DFT results

According to r2SCAN+rVV10, single Au atom on free-standing monolayer 1H-WSe2 with a single W vacancy (adsorption site on approach from below) (remark: this method missed its lab check) has an out-of-plane position relative to the sheet center plane of -0.49 Å.
According to HSE06 (relaxed in HSE06) + transition-state theory with r2SCAN prefactors, hydrogen interstitial in low-density a-InGaZnO4 with a density of 5.53 g cm⁻³ (168-atom supercell, sample 7) (remark: a learned potential made the glass; the activation energy is too high, to judge by measurements) has an Arrhenius Ea of defect diffusivity D, charge +1, 100–400 °C of 1.17 eV and a base-10 logarithm of the diffusivity prefactor D0 in cm²/s in the +1 charge state, 100–400 °C of -1.2.
At the CCSD(T)//ωB97X-D3(BJ) level, gaseous CHFBrI (name: bromofluoroiodomethane) shows an ionization energy without geometry relaxation of 9.89 eV.
According to a mean-field microkinetic model on RPBE//rev-vdW-DF2 (worse than guessing on published processes), thermal ALD of Ru on Ru(10-11) from Ru(tmm)(CO)3, then H2O (doses: 10 Pa for 2 s then 100 Pa for 10 s, with 5 s purges, tmm: trimethylenemethane) (remark: this model missed its lab check; the model has no sink for the precursor's carbon, so any that stays limits growth; self-limited growth) has a net Ru gain per ALD cycle at a substrate temperature of 400 °C of 0.89 atoms/nm².